Simulation summary

Q: What does LDA give for Cu2CdSnTe2S2 [Fmm2] (remark: doubtful: it includes the strain energy of another functional's geometry)?
A: The energy of mixing ΔE_mix (reference states: Cu2CdSnTe4 and Cu2CdSnS4, both in space group I-42m) is 43.51 meV per atom.